DFT results

At the HSE06 level, Pr$_{4}$O$_{4}$(PO$_{4}$)Cl in Pmn2$_{1}$ (remark: 4f levels left out) shows a calculated lowest direct bandgap of 6.14 eV.

According to r2SCAN, mullite-type Al$_{8}$O$_{5}$(BO$_{4}$)(BO$_{3}$)$_{3}$ has an E(VB) − E(VB−1) of 0.28 eV.

According to r2SCAN, BaCuMnS$_{3}$ in Cmcm has an electronic density of states at the Fermi level N(E$_{F}$) of 0.46 per eV per atom.

At the r2SCAN level, Ni$_{2}$RuPt in I$\bar{4}$m2 shows a mean atomic spin moment of ruthenium including its induced spin density of 0.70 μ_B.

According to r2SCAN, Mg$_{3}$PdCu$_{2}$ in P$\bar{3}$m1 has an electronic density of states at the Fermi level N(E$_{F}$) of 0.33 per eV per atom.

According to r²SCAN+rVV10, VTeS in C2/m has a volume per atom of 21.7 Å³/atom.

At the r2SCAN level, Th$_{2}$SbN$_{2}$ in I4/mmm shows a bulk elastic modulus of 77 GPa.

According to r2SCAN, Ca$_{3}$Sn$_{2}$ in P4$_{3}$2$_{1}$2 has an electron DOS effective mass of 1.1 mₑ, a N$_{c}$ at 300 K of 2.9e+19 cm^-3, an energy separation to the next conduction band of 0.13 eV, a hole effective mass of 0.80 mₑ, an effective hole mass for density of states calculations of 2.7 mₑ and an effective valence band density of states (300 K) of 1.1e+20 cm^-3.

At the r2SCAN level, WMo$_{3}$ in Pm$\bar{3}$n shows an average volume of tungsten atoms by Bader partitioning of 17.7 Å3 and an average volume of molybdenum atoms by Bader partitioning of 15.3 Å3.

According to r2SCAN, Sc$_{2}$VNi$_{9}$ in P4/mmm has a μ_V of -0.05 μ_B.

At the r2SCAN level, BaPt4P6 in C2/c shows an electron DOS effective mass of 0.53 mₑ, a N$_{c}$ at 300 K of 9.7e+18 cm^-3, an energy separation to the next conduction band of 0.77 eV, a hole effective mass of 0.52 mₑ, an effective hole mass for density of states calculations of 1.3 mₑ and an effective valence band density of states (300 K) of 3.8e+19 cm^-3.

At the r²SCAN shifted to the HSE06 gap level, Li$_{2}$SrMgCl$_{6}$ in R3 shows a n$_{∞}$ of 1.69, a high-frequency dielectric constant of 2.84, an index of refraction n for 589 nm light of 1.71, a long-wavelength birefringence of 0.006, a Δn(589 nm) of 0.007 and an Abbe number of 49.

According to HSE06, Cr(SeO3)2 in P21/c has a maximum magnitude of the atomic-sphere moment μ(Cr) of 1.72 μ_B.

At the r²SCAN+U+rVV10 level, RbPbMnBr$_{5}$ in C2/c shows an EFG V$_{zz}$ (Mn) of -1.63 ×10²¹ V/m², a Mn-site field-gradient asymmetry parameter of 0.77, a Mn NQCC (absolute value) of 13.0 MHz and a highest pure quadrupole resonance frequency of manganese of 3.57 MHz.

At the r²SCAN+rVV10 level, BaLaAs2S6 in P21/c shows a volume per atom of 24.6 Å³/atom.

At the r²SCAN+rVV10 level, KAgSe in P4/nmm shows an average partial charge on potassium by Bader partitioning of 0.77 e, an average partial charge on silver by Bader partitioning of 0.24 e and an average partial charge on selenium by Bader partitioning of -1.01 e.

According to r2SCAN, MoPt$_{2}$GeSi$_{2}$ in Pmc2$_{1}$ has an average volume of molybdenum atoms by Bader partitioning of 14.7 Å3, an average volume of platinum atoms by Bader partitioning of 19.6 Å3, an average volume of germanium atoms by Bader partitioning of 14.3 Å3 and an average volume of silicon atoms by Bader partitioning of 11.2 Å3.

According to r2SCAN, Mn$_{5}$Pd$_{4}$Au in P4/mmm has a maximum sphere-projected spin moment of 4.15 μ_B.

According to r²SCAN+SOC, Lu$_{4}$Zr$_{3}$O$_{12}$ in P$\bar{1}$ has a spin-splitting energy ΔE (VB) of 0.00 meV, a valence-band spin-splitting strength α$_{v}$ of 0.00 eV Å, a conduction-band spin splitting of 0.00 meV and a conduction-band spin-splitting coefficient α of 0.00 eV Å.

According to r2SCAN, AgAu$_{2}$ in Immm has an ε″ (interband, 3 eV) of 6.8 and an ε″ (interband, 5 eV) of 4.5.

At the r²SCAN+rVV10 level, NbAsSe$_{3}$ in Pnma shows a 4d-projected local density of states at the Fermi level per eV per niobium atom of 1.20, a 4s-projected local density of states at the Fermi level per eV per arsenic atom of 0.009, a 4p-projected local density of states at the Fermi level per eV per arsenic atom of 0.079 and a 4p-projected local density of states at the Fermi level per eV per selenium atom of 0.11.

According to HSE06, Ba$_{2}$(BO$_{3}$)Br in P$\bar{3}$m1 has a calculated lowest direct bandgap of 4.89 eV and a calculated band gap with SOC of 4.89 eV.

At the r2SCAN level, FeRhPt$_{3}$ in Cmcm shows a resistivity–mean free path product along the worst axis of 15.6 ×10⁻¹⁶ Ω m² and a spin polarisation of the current of 27 %.

According to r²SCAN+rVV10, Tm$_{2}$H$_{2}$BrCl$_{3}$ in P3m1 (remark: 4f levels left out) has an energy above the convex hull of 2 meV per atom and a density of 5.69 g/cm³.

At the GW (G0W0@r²SCAN) level, Sr$_{2}$TcO$_{4}$ in I4/mmm shows a calculated bandgap of 2.14 eV.

At the HSE06 level, Na$_{3}$LiU$_{3}$S$_{8}$ in R$\bar{3}$m shows a calculated lowest direct bandgap of 2.36 eV.

At the r²SCAN+rVV10 level, K2TlCaBr5 in Cmc21 shows an average volume of potassium atoms by Bader partitioning of 22.6 Å3, an average volume of thallium atoms by Bader partitioning of 34.7 Å3, an average volume of calcium atoms by Bader partitioning of 13.9 Å3 and an average volume of bromine atoms by Bader partitioning of 42.8 Å3.

According to r2SCAN, RbRuOsO6 in Imma has an E$_{f}$ of -1.30 eV per atom.

According to r2SCAN, Ti$_{4}$SnSb$_{2}$ in I$\bar{4}$2d has a magnetization M of 0.00 μB/atom.

At the GW (G0W0@r²SCAN) level, VOBr in Pmmn shows a calculated bandgap of 2.02 eV.

According to r2SCAN, Ti$_{2}$PtCu$_{2}$AuZn$_{2}$ in P$\bar{4}$m2 has a real part of the dielectric function at 633 nm of 0.61 and an imaginary part of the dielectric constant at a wavelength of 633 nm of 18.

According to r2SCAN, YCuZnGa$_{2}$ in I$\bar{4}$m2 has an electronic density of states at the Fermi level N(E$_{F}$) of 0.32 per eV per atom.